DFT results

When transition state 3 in the aqueous-phase Ga–Sb scission of the GaSb model cluster Ga(OH)₂(H₂O)-SbH₂ by HBr (3 further explicit waters, etchant at 1 mol/L, its parts already together, a path on which the metal first binds the new group; at this point: Ga-Sb breaks) is calculated with ωB97M-V/SMD//B3LYP-D4, the Ga-Sb Wiberg bond order (bond to the leaving group) is 0.44, the intrinsic atomic orbital charge on the central Ga is 1.03 e and the intrinsic atomic orbital charge on the leaving Sb is 0.52 e.